[HSE06-D3(BJ)//r2SCAN+rVV10] (01-12) surface of α-AlF3 at its hexacoordinate site, reaction Al* + 3 F* + 2 pyridine(g) → Al vacancy + AlF3(py)2(g) (py = pyridine) at a top Al atom (originally bonded to 6 F), 1.92 nm² cell (remark: not checked against measurements): overall reaction energy per atom removed = 2.56 eV